Relaxed structures from a DFT study of interstitial O near the interface of SiO2 on Si0.5Ge0.5(001) strained to Si

They can include metastable forms and reference structures, such as a clean host or a free molecule. Learned potentials proposed many of the starting structures, and made any amorphous part.

A periodic cell (Ge44H6O70Si89, charge -2), relaxed in r2SCAN:
209
Lattice="10.8886 0 0 0 10.8886 0 0.5626 0.159 30.5215" pbc="T T T"
O 2.861 8.16 0.121
O 8.374 2.667 0.24
Si 4.396 4.142 0.63
Si 1.692 7.084 0.585
Si 3.933 9.32 0.623
Si 1.315 1.243 0.705
Si 9.14 9.099 0.746
Si 7.281 1.541 0.762
Si 9.436 3.783 0.843
Si 7.497 7.351 0.759
Si 2.798 5.393 1.863
Ge 5.615 8.231 1.941
Ge 5.718 2.796 2.048
Si 8.305 5.496 1.996
Ge 0.139 8.226 1.962
Si 2.809 10.88 1.997
Si 8.278 10.821 2.112
Ge 0.098 2.634 2.172
Ge 4.199 6.766 3.307
Ge 4.213 1.388 3.362
Si 1.528 4.085 3.394
Ge 9.709 6.791 3.428
Si 1.487 9.556 3.427
Si 7.014 4.162 3.475
Si 6.874 9.559 3.48
Ge 9.613 1.27 3.56
Si 2.871 8.181 4.745
Si 2.883 2.769 4.789
Ge 5.553 5.44 4.835
Si 8.301 8.197 4.788
Si 8.314 2.769 4.861
Ge 0.169 5.399 4.856
Ge 0.145 10.816 4.925
Ge 5.532 10.903 4.876
Ge 1.55 1.385 6.227
Si 4.188 4.089 6.238
Ge 1.562 6.827 6.22
Ge 6.978 6.83 6.222
Si 4.155 9.512 6.223
Ge 6.955 1.405 6.261
Si 9.663 4.069 6.264
Si 9.601 9.498 6.263
Si 2.867 5.43 7.644
Si 8.298 5.412 7.626
Ge 5.587 8.221 7.637
Ge 11.023 8.189 7.636
Si 2.845 10.861 7.633
Ge 0.156 2.738 7.671
Ge 5.573 2.787 7.671
Si 8.288 10.873 7.651
Ge 4.185 1.358 9.036
Ge 9.635 6.793 9.029
Si 1.497 9.545 9.043
Ge 9.621 1.361 9.08
Si 1.542 4.087 9.053
Si 6.988 4.099 9.073
Ge 4.214 6.813 9.056
Si 6.937 9.571 9.066
Ge 11.031 5.411 10.431
Si 2.854 8.221 10.424
Si 8.296 8.199 10.408
Ge 5.605 0.064 10.488
Si 8.264 2.73 10.499
Si 2.883 2.752 10.455
Ge 5.608 5.426 10.487
Ge 11.008 10.847 10.49
Si 9.633 4.111 11.836
Ge 1.591 6.757 11.819
Si 9.625 9.456 11.848
Si 4.148 9.614 11.809
Ge 1.539 1.379 11.866
Si 4.263 4.033 11.886
Ge 6.994 6.848 11.888
Ge 7.103 1.251 12.01
Ge 11.066 2.835 13.218
Si 2.943 5.398 13.243
Ge 11.024 8.066 13.194
Ge 5.499 8.258 13.17
Si 8.326 5.424 13.293
Si 2.857 10.899 13.318
Ge 5.638 2.736 13.357
Si 8.457 10.6 13.545
Ge 9.631 1.476 14.54
Si 1.441 9.482 14.549
Si 1.597 4.111 14.641
Ge 4.233 6.862 14.628
Si 6.711 9.541 14.703
Ge 4.16 1.427 14.811
Si 6.967 4.191 14.759
Ge 9.649 6.76 14.75
O 9.4 9.676 14.828
Si 10.783 10.696 15.778
Si 8.452 8.501 15.889
Si 8.325 2.749 16.021
Si 2.773 8.202 15.955
Ge 11.104 5.364 16.093
Ge 5.804 5.781 16.128
Si 3.009 3.015 16.205
Ge 5.518 10.908 16.238
O 1.077 0.788 16.538
Si 10.092 3.583 17.285
Si 4.204 4.654 17.339
Si 7.272 1.185 17.434
Si 1.783 6.61 17.367
Si 3.945 9.561 17.429
Si 9.43 9.816 17.501
Si 0.804 1.913 17.648
O 2.28 2.619 17.675
Ge 7.077 7.253 17.692
O 3.02 5.667 17.906
O 8.36 0.096 18.009
H 3.012 10.43 18.203
O 4.976 4.032 18.642
O 6.725 2.03 18.731
H 9.779 3.995 18.671
O 1.051 7.259 18.68
Si 5.397 8.472 18.864
O 9.92 9.02 18.87
O 0.361 1.164 19.032
Si 6.287 3.446 19.371
O 7.543 4.474 19.426
O 9.582 6.414 19.528
Si 10.604 7.677 19.481
Si 7.97 6.054 19.625
O 5.963 9.791 19.732
O 4.779 7.489 20.06
Si 10.939 1.201 20.601
O 5.816 3.157 20.887
O 9.348 1.135 20.972
O 11.088 8.092 20.986
O 0.657 2.576 21.176
O 7.722 6.321 21.249
Si 5.658 10.379 21.201
O 4.688 0.782 21.259
O 0.722 10.758 21.264
O 3.245 2.921 21.552
Si 4.574 7.662 21.648
Si 4.726 2.33 21.726
O 1.597 4.949 21.887
Si 10.96 9.415 21.898
O 7.053 10.855 21.854
O 3.044 7.265 22.012
Si 8.61 0.223 22.097
Si 1.765 3.326 22.061
O 4.928 9.198 22.059
O 9.38 9.689 22.169
O 5.512 6.681 22.529
Si 7.013 6.108 22.676
Si 2.331 6.058 22.806
O 6.994 4.549 23.157
O 5.231 2.496 23.266
O 0.806 9.159 23.316
O 8.748 0.965 23.529
O 1.478 2.845 23.58
O 3.468 5.223 23.609
O 1.337 6.661 23.928
O 7.717 6.954 23.88
Si 6.212 3.483 24.095
H 1.949 3.262 24.308
Si 0.678 8.035 24.459
O 10.034 7.728 24.784
Si 8.113 1.203 24.981
O 7.22 2.553 24.956
Si 3.929 5.111 25.139
O 5.335 4.331 25.166
Si 8.59 7.202 25.209
O 7.221 10.793 25.419
O 2.749 4.221 25.821
O 4.068 6.569 25.813
O 1.382 8.56 25.803
O 9.349 1.436 26.002
O 8.727 5.796 26.024
O 7.968 8.349 26.186
O 5.453 8.833 26.199
H 2.824 10.572 26.343
Si 6.902 9.549 26.416
O 0.788 2.673 26.668
Si 4.571 7.657 26.902
Si 2.157 9.407 26.936
Si 10.179 2.221 27.135
Si 2.061 3.558 27.12
O 9.385 3.598 27.488
Si 8.997 5.178 27.495
O 3.281 8.39 27.558
O 3.163 2.613 27.825
O 5.327 4.159 27.913
O 6.934 10.169 27.919
O 5.452 6.837 27.998
O 1.657 4.756 28.113
O 1.109 9.934 28.055
O 5.419 1.457 28.24
O 10.223 6.027 28.167
O 10.365 1.165 28.356
O 7.64 5.348 28.352
Si 4.608 2.827 28.515
Si 6.052 5.453 28.597
Si 6.181 0.231 28.994
Si 0.604 5.533 29.058
Si 11.035 10.751 29.071
O 9.922 9.739 29.682
O 1.419 6.734 29.768
H 7.76 7.288 29.847
O 5.107 10.219 29.807
O 7.267 0.915 29.966
O 4.451 3.132 30.097
O 10.907 4.482 30.12
H 2.443 2.303 30.222
O 5.759 5.392 30.194
O 0.971 0.332 30.371

A periodic cell (Ge44H6O70Si89, charge -2), relaxed in r2SCAN:
209
Lattice="10.8886 0 0 0 10.8886 0 0.5626 0.159 30.5215" pbc="T T T"
O 2.856 8.151 0.104
O 8.378 2.652 0.232
Si 1.688 7.084 0.6
Si 3.921 9.307 0.632
Si 1.32 1.244 0.731
Si 4.391 4.135 0.651
Si 9.121 9.095 0.749
Si 7.281 1.538 0.776
Si 7.492 7.348 0.772
Si 9.434 3.766 0.855
Si 2.785 5.383 1.867
Ge 5.605 8.224 1.943
Si 8.298 5.477 1.988
Ge 0.124 8.23 1.962
Si 2.802 10.86 2.004
Ge 5.716 2.79 2.059
Si 8.265 10.802 2.118
Ge 0.089 2.619 2.189
Ge 4.188 6.755 3.31
Ge 4.205 1.373 3.363
Si 1.527 4.067 3.393
Ge 9.697 6.777 3.422
Si 1.482 9.539 3.433
Si 7.023 4.149 3.477
Si 6.87 9.535 3.482
Ge 9.595 1.249 3.572
Si 2.859 8.163 4.737
Si 2.873 2.753 4.778
Ge 0.154 5.369 4.846
Ge 5.547 5.413 4.829
Si 8.288 8.176 4.773
Si 8.304 2.758 4.856
Ge 0.132 10.786 4.933
Ge 5.518 10.869 4.87
Ge 1.546 1.366 6.227
Ge 6.956 1.371 6.245
Si 4.175 4.061 6.228
Ge 1.559 6.792 6.208
Ge 6.973 6.808 6.224
Si 4.135 9.484 6.221
Si 9.648 4.042 6.264
Si 9.588 9.449 6.259
Ge 5.563 2.752 7.638
Si 2.846 5.385 7.624
Si 8.279 5.375 7.608
Ge 11.017 8.148 7.625
Ge 5.556 8.191 7.628
Si 2.822 10.82 7.622
Si 8.265 10.817 7.618
Ge 0.145 2.727 7.663
Ge 4.162 1.335 9.01
Ge 9.611 1.301 9.031
Si 6.974 4.058 9.039
Ge 9.623 6.743 9.02
Ge 4.168 6.778 9.047
Si 1.491 9.499 9.034
Si 6.937 9.518 9.047
Si 1.54 4.062 9.056
Si 2.871 2.723 10.44
Si 8.282 2.693 10.422
Ge 5.577 5.374 10.44
Ge 11.016 5.361 10.45
Si 8.285 8.149 10.382
Si 2.819 8.183 10.432
Ge 5.537 10.858 10.436
Ge 11.007 10.808 10.468
Ge 1.557 1.322 11.848
Si 9.652 3.972 11.82
Ge 6.987 6.771 11.832
Si 9.582 9.448 11.818
Si 4.123 9.548 11.822
Ge 6.916 1.359 11.875
Si 4.205 4.039 11.86
Ge 1.514 6.77 11.859
Ge 5.546 8.22 13.139
Si 8.292 5.279 13.17
Si 2.883 5.375 13.231
Ge 10.919 8.103 13.242
Si 8.22 10.762 13.186
Ge 11.065 2.703 13.252
Si 2.846 10.849 13.32
Ge 5.54 2.752 13.366
Ge 9.607 1.219 14.517
Ge 9.564 6.603 14.624
Ge 4.234 6.835 14.583
Si 1.427 9.452 14.591
Si 6.861 9.488 14.631
Si 1.596 4.05 14.658
Si 7.007 4.104 14.726
Ge 4.157 1.37 14.84
Si 8.14 7.994 15.915
Si 2.802 8.17 15.941
Si 11.042 10.852 15.924
Si 8.392 2.653 15.964
Ge 11.117 5.389 16.061
Ge 5.81 5.712 16.065
Si 3.039 3.006 16.233
Ge 5.643 10.867 16.175
O 1.191 1.111 16.48
O 9.379 8.865 16.535
Si 10.08 3.636 17.26
Si 4.229 4.645 17.345
Si 3.977 9.595 17.338
Si 7.336 1.173 17.423
Si 1.809 6.613 17.367
Si 9.714 10.015 17.619
Si 0.861 2.095 17.734
O 2.348 2.754 17.788
Ge 6.925 7.17 17.767
O 3.056 5.675 17.904
H 3.06 10.539 18.043
O 8.431 10.963 18.001
H 9.643 4.046 18.608
O 6.794 2.05 18.703
O 5.032 4.06 18.65
O 1.093 7.275 18.686
Si 5.326 8.538 18.867
O 0.417 1.184 19.023
O 10.093 9.17 18.977
Si 6.336 3.45 19.371
O 7.58 4.502 19.458
O 9.587 6.531 19.482
Si 10.679 7.742 19.51
Si 8.016 6.074 19.652
O 5.942 9.83 19.715
O 4.756 7.527 20.049
Si 11.001 1.205 20.61
O 5.876 3.128 20.879
O 9.408 1.142 20.971
O 11.152 8.084 21.033
O 0.722 2.588 21.158
Si 5.686 10.393 21.21
O 4.711 0.788 21.294
O 7.766 6.361 21.257
O 0.783 10.759 21.262
O 3.298 2.958 21.526
Si 4.765 2.345 21.734
Si 4.586 7.672 21.651
O 7.107 10.852 21.804
O 1.628 4.965 21.891
Si 11.018 9.427 21.928
O 3.061 7.285 22.028
Si 8.655 0.234 22.096
Si 1.82 3.345 22.059
O 4.977 9.198 22.062
O 9.435 9.706 22.172
O 5.532 6.663 22.481
Si 7.037 6.122 22.684
Si 2.349 6.073 22.826
O 7.028 4.56 23.143
O 5.259 2.526 23.27
O 0.851 9.184 23.349
O 8.752 0.98 23.521
O 1.54 2.833 23.564
O 3.487 5.24 23.622
O 1.344 6.674 23.932
O 7.703 6.977 23.891
Si 6.243 3.508 24.105
H 1.984 3.245 24.314
Si 0.686 8.043 24.482
O 10.028 7.741 24.736
Si 8.126 1.21 24.987
O 7.246 2.571 24.955
O 5.367 4.369 25.16
Si 3.943 5.12 25.159
Si 8.597 7.222 25.218
O 7.223 10.804 25.41
O 2.773 4.208 25.822
O 4.064 6.581 25.823
O 1.36 8.54 25.843
O 9.369 1.434 25.992
O 8.74 5.817 26.025
O 7.991 8.38 26.184
O 5.471 8.828 26.194
H 2.805 10.563 26.311
Si 6.908 9.565 26.424
O 0.793 2.683 26.652
Si 4.58 7.666 26.916
Si 2.154 9.415 26.952
Si 10.189 2.227 27.135
Si 2.062 3.563 27.128
O 9.383 3.602 27.462
Si 8.996 5.182 27.5
O 3.294 8.411 27.56
O 3.153 2.614 27.839
O 5.308 4.161 27.913
O 6.93 10.187 27.919
O 5.454 6.837 28.004
O 1.645 4.772 28.097
O 1.118 9.956 28.065
O 5.406 1.454 28.24
O 10.215 6.025 28.18
O 7.627 5.337 28.334
O 10.37 1.174 28.351
Si 4.601 2.825 28.529
Si 6.043 5.447 28.61
Si 6.171 0.235 29.011
Si 0.598 5.528 29.076
Si 11.034 10.763 29.087
O 9.922 9.747 29.681
O 1.414 6.726 29.779
O 5.103 10.21 29.811
H 7.741 7.273 29.863
O 7.255 0.928 29.971
O 4.456 3.126 30.107
O 10.905 4.459 30.118
O 5.755 5.382 30.202
H 2.453 2.309 30.255
O 0.966 0.355 30.377

A periodic cell (Ge44H6O70Si89, charge +1, net moment 1 μB), relaxed in r2SCAN:
209
Lattice="10.8886 0 0 0 10.8886 0 0.5626 0.159 30.5215" pbc="T T T"
O 2.85 8.15 0.135
O 8.37 2.652 0.25
Si 4.389 4.137 0.612
Si 1.681 7.071 0.573
Si 3.927 9.31 0.606
Si 1.303 1.224 0.691
Si 7.486 7.331 0.739
Si 9.124 9.089 0.722
Si 7.275 1.526 0.75
Si 9.441 3.768 0.823
Si 2.793 5.384 1.863
Ge 5.609 8.213 1.928
Ge 5.705 2.782 2.036
Si 8.298 5.479 1.982
Ge 0.12 8.216 1.952
Si 2.8 10.865 1.991
Si 8.274 10.803 2.112
Ge 0.102 2.622 2.166
Ge 4.206 1.372 3.345
Ge 4.196 6.754 3.293
Si 1.524 4.07 3.382
Ge 9.698 6.773 3.412
Si 1.477 9.538 3.41
Ge 9.616 1.253 3.543
Si 7.007 4.141 3.454
Si 6.866 9.534 3.467
Si 2.862 8.16 4.74
Si 2.873 2.747 4.784
Ge 0.157 5.379 4.843
Ge 5.546 5.42 4.824
Si 8.288 8.168 4.786
Si 8.307 2.747 4.851
Ge 0.136 10.791 4.926
Ge 5.518 10.879 4.86
Ge 1.536 1.366 6.22
Ge 6.947 1.371 6.234
Si 4.181 4.069 6.219
Si 9.652 4.051 6.248
Ge 1.55 6.798 6.202
Ge 6.958 6.804 6.219
Si 4.142 9.496 6.209
Si 9.595 9.462 6.252
Ge 5.566 2.752 7.649
Si 2.852 5.403 7.637
Si 8.287 5.388 7.625
Ge 11.017 8.149 7.636
Ge 5.555 8.193 7.638
Si 2.829 10.836 7.636
Si 8.272 10.835 7.635
Ge 0.143 2.725 7.672
Ge 4.17 1.346 9.017
Ge 9.621 1.308 9.046
Si 6.966 4.066 9.049
Ge 9.633 6.752 9.03
Si 1.485 9.51 9.036
Si 6.93 9.529 9.05
Si 1.533 4.07 9.054
Ge 4.176 6.79 9.053
Si 8.284 8.154 10.404
Si 2.87 2.729 10.459
Si 8.282 2.697 10.453
Ge 5.577 5.393 10.462
Ge 11.021 5.378 10.468
Si 2.814 8.186 10.452
Ge 11.012 10.824 10.491
Ge 5.541 10.877 10.462
Si 9.653 3.996 11.832
Ge 6.977 6.787 11.847
Si 9.581 9.465 11.83
Si 4.122 9.563 11.834
Ge 1.548 1.343 11.867
Ge 6.907 1.375 11.9
Si 4.205 4.056 11.873
Ge 1.505 6.786 11.878
Si 8.298 5.309 13.202
Ge 5.529 8.22 13.16
Si 8.218 10.776 13.217
Ge 11.051 2.711 13.286
Si 2.884 5.397 13.264
Ge 10.915 8.117 13.272
Si 2.848 10.874 13.348
Ge 5.54 2.77 13.392
Ge 9.601 1.234 14.547
Ge 4.238 6.841 14.616
Si 1.428 9.47 14.609
Si 6.843 9.489 14.636
Si 1.587 4.062 14.677
Si 7.001 4.128 14.749
Ge 9.574 6.623 14.66
Ge 4.169 1.382 14.859
Si 8.136 8.016 15.943
Si 8.386 2.672 15.994
Si 2.802 8.182 15.964
Si 11.051 10.874 15.956
Ge 11.114 5.396 16.094
Ge 5.815 5.735 16.106
Ge 5.641 10.869 16.201
Si 3.039 3.015 16.26
O 1.199 1.147 16.474
O 9.35 8.978 16.463
Si 10.078 3.645 17.293
Si 4.229 4.656 17.381
Si 1.804 6.63 17.394
Si 3.971 9.607 17.366
Si 7.327 1.19 17.455
Si 9.71 10.041 17.636
Si 0.861 2.1 17.761
O 2.345 2.774 17.8
Ge 6.941 7.197 17.803
O 3.048 5.686 17.903
O 8.433 0.106 18.012
H 3.042 10.567 18.028
H 9.639 4.065 18.633
O 6.765 2.062 18.711
O 5.029 4.076 18.673
O 1.088 7.294 18.696
Si 5.326 8.563 18.904
O 0.406 1.169 19.017
O 10.058 9.143 18.95
Si 6.33 3.461 19.404
O 7.579 4.508 19.437
O 9.595 6.519 19.482
Si 10.671 7.744 19.532
Si 8.029 6.066 19.679
O 5.936 9.863 19.718
O 4.766 7.537 20.058
Si 11.002 1.217 20.62
O 5.883 3.147 20.906
O 9.411 1.162 20.974
O 11.139 8.104 21.039
O 0.739 2.61 21.112
Si 5.683 10.42 21.227
O 4.706 0.811 21.299
O 7.763 6.356 21.263
O 0.784 10.769 21.262
O 3.303 2.989 21.526
Si 4.588 7.686 21.67
Si 4.759 2.364 21.758
O 7.109 10.88 21.802
O 1.624 4.987 21.879
Si 11.014 9.446 21.946
Si 1.817 3.367 22.045
O 3.061 7.3 22.027
Si 8.655 0.258 22.106
O 4.982 9.214 22.063
O 9.431 9.728 22.175
O 5.537 6.678 22.491
Si 7.037 6.126 22.701
Si 2.348 6.086 22.824
O 7.028 4.566 23.157
O 5.253 2.536 23.291
O 0.847 9.196 23.361
O 8.751 1.002 23.529
O 1.513 2.841 23.538
O 3.488 5.249 23.614
O 1.35 6.685 23.936
O 7.722 6.988 23.887
Si 6.242 3.516 24.123
H 1.961 3.236 24.293
Si 0.694 8.051 24.491
O 10.041 7.745 24.771
Si 8.116 1.215 24.992
O 7.24 2.577 24.979
O 5.367 4.385 25.174
Si 3.937 5.124 25.151
Si 8.604 7.223 25.221
O 7.216 10.802 25.402
O 2.77 4.199 25.806
O 4.04 6.578 25.837
O 1.38 8.552 25.848
O 9.35 1.418 26.017
O 8.732 5.811 26.024
O 7.984 8.369 26.193
O 5.462 8.826 26.184
H 2.811 10.589 26.344
Si 6.903 9.557 26.403
O 0.785 2.669 26.647
Si 4.572 7.669 26.91
Si 2.167 9.423 26.956
Si 10.182 2.222 27.134
Si 2.058 3.552 27.101
O 9.389 3.6 27.483
Si 8.99 5.177 27.49
O 3.303 8.423 27.582
O 3.143 2.606 27.833
O 5.302 4.163 27.919
O 6.925 10.176 27.909
O 5.452 6.845 28.008
O 1.647 4.759 28.085
O 1.127 9.945 28.089
O 10.203 6.026 28.188
O 5.41 1.463 28.252
O 7.63 5.334 28.347
O 10.376 1.182 28.373
Si 4.588 2.827 28.512
Si 6.043 5.453 28.588
Si 6.172 0.229 28.982
Si 0.599 5.521 29.041
Si 11.026 10.755 29.073
O 9.903 9.734 29.672
O 1.415 6.715 29.77
H 7.747 7.259 29.832
O 5.103 10.213 29.807
O 7.259 0.894 29.973
O 4.425 3.129 30.101
O 10.925 4.463 30.119
H 2.432 2.264 30.194
O 5.758 5.388 30.196
O 0.921 0.311 30.417

A periodic cell (Ge44H6O70Si89, charge -1, net moment 1 μB), relaxed in r2SCAN:
209
Lattice="10.8886 0 0 0 10.8886 0 0.5626 0.159 30.5215" pbc="T T T"
O 2.863 8.159 0.123
O 8.379 2.667 0.239
Si 4.396 4.142 0.628
Si 1.693 7.084 0.581
Si 3.935 9.319 0.62
Si 1.316 1.242 0.706
Si 7.497 7.349 0.75
Si 9.139 9.099 0.738
Si 7.284 1.542 0.757
Si 9.444 3.783 0.834
Si 2.798 5.393 1.861
Ge 5.618 8.229 1.935
Ge 5.72 2.796 2.043
Si 8.308 5.495 1.985
Ge 0.138 8.227 1.955
Si 2.812 10.878 1.994
Si 8.28 10.82 2.107
Ge 0.103 2.637 2.17
Ge 4.202 6.765 3.299
Ge 4.216 1.387 3.353
Si 1.53 4.086 3.389
Ge 9.71 6.788 3.418
Si 1.488 9.553 3.42
Si 7.018 4.161 3.466
Si 6.875 9.556 3.473
Ge 9.617 1.267 3.552
Si 2.872 8.177 4.736
Si 2.885 2.766 4.779
Ge 0.168 5.397 4.847
Ge 5.554 5.437 4.824
Si 8.303 8.193 4.778
Si 8.317 2.766 4.85
Ge 0.145 10.81 4.917
Ge 5.529 10.899 4.865
Ge 1.547 1.384 6.214
Ge 6.957 1.398 6.244
Si 4.189 4.087 6.225
Ge 1.563 6.822 6.209
Ge 6.975 6.83 6.21
Si 4.152 9.511 6.213
Si 9.661 4.067 6.255
Si 9.607 9.486 6.254
Si 2.865 5.424 7.631
Si 8.299 5.418 7.612
Ge 5.581 8.217 7.623
Ge 11.027 8.178 7.631
Si 2.834 10.856 7.621
Si 8.288 10.863 7.628
Ge 0.156 2.738 7.658
Ge 5.574 2.779 7.651
Ge 4.171 1.363 9.011
Si 1.54 4.084 9.042
Si 6.978 4.105 9.046
Ge 4.206 6.811 9.041
Ge 9.642 6.78 9.028
Si 1.497 9.537 9.038
Si 6.95 9.554 9.046
Ge 9.632 1.336 9.054
Si 2.87 2.747 10.445
Si 8.298 2.75 10.438
Ge 11.034 5.396 10.436
Si 2.849 8.211 10.419
Si 8.303 8.188 10.403
Ge 5.562 10.909 10.434
Ge 5.597 5.425 10.466
Ge 11.007 10.834 10.489
Si 9.655 4.061 11.836
Ge 1.547 6.791 11.823
Si 4.157 9.587 11.811
Ge 1.539 1.369 11.86
Ge 6.934 1.407 11.869
Si 4.218 4.069 11.863
Ge 6.997 6.825 11.865
Si 9.595 9.473 11.857
Si 2.908 5.42 13.238
Si 8.31 5.363 13.244
Ge 10.982 8.091 13.231
Ge 5.541 8.255 13.169
Si 8.22 10.834 13.207
Ge 11.046 2.762 13.258
Si 2.872 10.895 13.296
Ge 5.561 2.792 13.365
Ge 9.594 1.329 14.533
Si 1.476 9.493 14.543
Si 1.587 4.097 14.641
Ge 4.252 6.861 14.616
Si 6.821 9.569 14.639
Ge 9.62 6.668 14.705
Ge 4.156 1.414 14.81
Si 6.983 4.161 14.757
O 9.62 9.433 15.075
Si 8.492 8.451 15.844
Si 10.747 10.581 15.807
Si 2.786 8.19 15.937
Si 8.334 2.686 15.993
Ge 11.095 5.35 16.099
Ge 5.839 5.787 16.122
Si 3.014 3.019 16.204
Ge 5.564 10.893 16.185
O 0.981 0.749 16.553
Si 10.078 3.559 17.272
Si 7.238 1.199 17.444
Si 4.194 4.691 17.368
Si 1.756 6.639 17.36
Si 3.961 9.575 17.376
O 2.272 2.579 17.648
Si 0.783 1.894 17.657
Ge 7.072 7.278 17.749
Si 9.39 9.842 17.676
O 2.994 5.693 17.903
O 8.282 0.098 18.096
H 3.043 10.491 18.112
H 9.694 3.962 18.641
O 6.667 2.081 18.699
O 4.939 4.094 18.692
O 1.026 7.334 18.654
Si 5.38 8.546 18.879
O 9.823 9.007 19.027
O 0.359 1.157 19.051
Si 6.256 3.479 19.39
O 7.513 4.512 19.424
O 9.625 6.381 19.546
Si 10.614 7.673 19.546
Si 8.015 6.056 19.665
O 5.934 9.855 19.736
O 4.8 7.515 20.041
Si 10.956 1.195 20.628
O 5.824 3.163 20.905
O 9.364 1.122 20.991
O 11.125 8.073 21.038
O 0.675 2.574 21.187
Si 5.662 10.395 21.236
O 4.698 0.796 21.317
O 7.76 6.339 21.27
O 0.745 10.747 21.276
O 3.256 2.938 21.567
Si 4.585 7.66 21.64
Si 4.733 2.35 21.763
O 1.599 4.953 21.902
Si 10.99 9.414 21.94
O 7.077 10.834 21.864
O 3.057 7.253 21.989
Si 8.63 0.216 22.125
Si 1.773 3.332 22.082
O 4.939 9.191 22.06
O 9.409 9.687 22.204
O 5.527 6.666 22.495
Si 7.029 6.116 22.694
Si 2.347 6.06 22.814
O 7.022 4.557 23.162
O 5.243 2.526 23.296
O 0.84 9.171 23.354
O 8.753 0.975 23.543
O 1.487 2.843 23.595
O 3.491 5.23 23.611
O 1.369 6.672 23.941
O 7.702 6.976 23.897
Si 6.236 3.506 24.12
H 1.957 3.254 24.327
Si 0.692 8.031 24.485
O 10.04 7.712 24.757
Si 8.12 1.211 24.999
O 7.238 2.569 24.976
Si 3.94 5.121 25.147
O 5.365 4.373 25.178
Si 8.598 7.212 25.218
O 7.219 10.803 25.422
O 2.77 4.21 25.816
O 4.054 6.581 25.821
O 1.361 8.539 25.85
O 9.357 1.429 26.019
O 8.726 5.804 26.029
O 7.996 8.37 26.191
O 5.471 8.825 26.192
H 2.808 10.568 26.318
Si 6.912 9.555 26.418
O 0.792 2.68 26.662
Si 4.578 7.664 26.906
Si 2.16 9.412 26.948
Si 10.188 2.227 27.143
Si 2.067 3.561 27.117
O 9.391 3.603 27.488
Si 8.997 5.181 27.498
O 3.301 8.413 27.567
O 3.158 2.614 27.834
O 5.322 4.16 27.917
O 6.935 10.172 27.922
O 5.456 6.838 28
O 1.659 4.77 28.096
O 1.13 9.951 28.077
O 5.417 1.459 28.241
O 10.219 6.032 28.174
O 10.381 1.18 28.371
O 7.639 5.343 28.355
Si 4.605 2.827 28.518
Si 6.051 5.452 28.598
Si 6.181 0.234 28.993
Si 0.607 5.535 29.052
Si 11.039 10.759 29.081
O 9.921 9.741 29.677
O 1.422 6.734 29.768
H 7.757 7.286 29.839
O 5.109 10.221 29.809
O 7.267 0.917 29.966
O 4.449 3.13 30.102
O 10.921 4.476 30.114
H 2.44 2.29 30.211
O 5.758 5.394 30.197
O 0.953 0.328 30.401
